DFT results

According to LC-ωPBE-D3(BJ)/SMD//B3LYP-D4, the reaction Zr(OH)3-OZr(OH)3 + HO2⁻ (aq, Zr-O cleavage, anion O-O bond kept, ZrO2 cluster model) (3 added explicit waters, c(etchant) = 1 mol/L, via initial addition of the new group to the metal) (remark: this method missed its lab check; includes the metal's uptake of water; the metal may hold too few waters; forms with a further bridge, which can be much lower, were left out) has a free energy of TS4 (2 hydrogen transfers) relative to the isolated reactants at 25 °C of -87.2 kJ mol⁻¹, a Gibbs energy of the fourth intermediate relative to the separated reactants (with the bond whole and a new group other than water on the metal, 25 °C) of -127.8 kJ/mol, a relative Gibbs energy of transition state 5 (Zr–O scission, 25 °C, separated reactants = 0) of -75.5 kJ mol⁻¹ and a Gibbs energy ΔG of the post-reactive complex relative to the reactants at infinite separation (25 °C) of -79.5 kJ mol⁻¹.
At the PBEsol ΔSCF on r2SCAN geometries level, a complex of an O dopant on an As site and H in an interstitial position in zinc blende GaAs (charge 0, atom: O with 3 Ga at 1.99 Å, part of the defect) (remark: such values missed their lab check; one k-point can split like atoms by about 0.3 eV; less sure, as charge may have moved towards the hole) shows an O 1s core-level binding energy shift relative to substitutional O on the As site in charge state +1 of -0.41 eV.
According to r2SCAN meta-GGA, N on O's site in amorphous In-Ga-Zn oxide (In:Ga:Zn = 4:1:1) (at an O site originally bonded to Ga at 1.98 Å, Zn at 2.05 Å, In at 2.11 Å, In at 2.21 Å, Fermi level at the conduction band minimum, against ½N2 and ½O2) (remark: a learned potential made the glass; not checked against measurements, and a related check on crystals missed; one site in one model; may include the glass's own relaxation; includes a lasting rearrangement of the glass) has an energy required to form the defect in charge state +1 of 5.08 eV.
At the scalar-relativistic r2SCAN level, a two-atom system of uncharged Fe and Cu in free space (lowest-lying state found, classical elastic scattering, repulsive part of the interaction, Fe initially at rest, vs. Cu lab kinetic energy) (remark: not checked against measurements) shows an elastic stopping cross section at 214 eV of 347 eV Å², an elastic stopping cross section at 641 eV of 641 eV Å², an elastic stopping cross section at 2138 eV of 1140 eV Å² and an elastic stopping cross section at 6414 eV of 1810 eV Å².
At the r2SCAN ΔSCF on HSE06 geometries level, an O atom (bonded to 2 Si at 1.60 to 1.64 Å with an angle of 152°; 3.3 Å from the defect's centre; 1.0 Å into the amorphous SiO2 from the Si/SiO2 interface at the channel's upper face) at a Si dangling bond (backed by three Si) (charge 0; spin moment 1 μB; 0.7 Å into the Si from the Si/SiO2 interface at the channel's upper face) in a stack of HfO2/SiO2 (Al-doped) on Si(001) (remark: atoms' shifts narrowly missed their lab check; one small model of the interface; the mean of any spin-split line) shows an O 1s BE shift vs. the mean BE inside defect-free a-SiO2 on the channel's top surface of -0.71 eV.
According to r2SCAN+rVV10, (benzene)(1,3-cyclohexadiene)ruthenium adsorbed on amorphous SiO2 with 4.1 F per nm² (coverage 0.69 per nm², intact) (remark: one small patch, and a learned potential made the glass; the surface is metastable, as it has a lower form) has a d_min(H_ads···O_surf), nonbonded of 2.49 Å and a largest change in Ru–C bond distance upon adsorption of 0.011 Å.
According to HSE06 on r2SCAN+rVV10 geometries, a 2D In2S3 monolayer of the α-In2Se3 structure type (relaxed from a polar start, fourfold metal below and sixfold above) (remark: not checked against measurements; another form is lower than the polar one) has a perpendicular 2D polarization P_⊥ (positive from bottom to top) of -14.98 pC/m and an electrostatic potential step ΔV (upper minus lower vacuum) of -1.691 V.
According to r2SCAN+rVV10, wurtzite-type ZnO with magnesium substituted on 50% of the cation sites ((0001) film, ε_xx = ε_yy = +2%, single SQS cell (Zn24Mg24O48), single ferroelectric domain) has a piezoelectric tensor component e33 at fixed internal coordinates of -0.30 C/m², an e33^int of 2.38 C/m² and a clamped-ion elastic stiffness constant c33 of 252 GPa.